formula; symmetry; case; theory; remark; vertical photoionization energy for electron emission from charge state -1 [eV]
ordered Hf0.5Zr0.5O2; Pc; F at the O position (FO), on the O sublattice with 1 Hf and 2 Zr neighbours, average bond length 2.11 Å, total magnetization 1 μB for q = 0 and 0 μB for q = -1; HSE; "a lower electronic state was found; such energies were too low in their lab check"; 1.58